P21/c Hf₀.₅Zr₀.₅O₂ with 6.25% of the cations replaced by Tb, charge-balanced by O vacancies at 1.56% site concentration, relaxed lattice parameters and positions (zero stress), one Hf₁₅Zr₁₅Tb₂O₆₃ SQS, no configurational averaging / r2SCAN+rVV10 / mean Born charge of terbium: 3.94 e / mean Born charge of hafnium: 5.14 e / mean Born charge of zirconium: 5.23 e / mean Born charge of oxygen: -2.59 e